## Cd2ZnS3 (cadmium zinc sulfide) (space group Imm2, No. 44)
r²SCAN+rVV10 results
mean atomic volume: 23 Å³ per atom